Computed values

crystal; case; functional; theoretical thin-slab band gap with surface states for the starting surface [eV]; top of the slab's occupied states referenced to vacuum before the step [eV]; slab LUMO energy relative to vacuum before the reaction step [eV]; theoretical gap between the highest occupied and lowest unoccupied levels of the thin slab at the transition state (surface states included) [eV]; theoretical band gap of the thin slab after the reaction step (surface states included, any gas-phase product removed) [eV]; vacuum-referenced highest occupied level of the reacted slab once any volatile product has desorbed [eV]
SiO2(101) (α-cristobalite, 4.9 single silanols/nm²); "reaction O-SiH2(OH)* + H2O → O-SiH(OH)2* + H2 (co-reactant's ligand exchange; following O-H* + SiH2(NEt2)2 → O-SiH2(NEt2)* + HNEt2 and then O-SiH2(NEt2)* + H2O → O-SiH2(OH)* + HNEt2; the grafted Si is bonded to one O of the surface), 1.63 nm² cell"; HSE06-D3(BJ)//r2SCAN+rVV10; 7.48; -8.81; -1.33; 6.30; 7.79; -9.10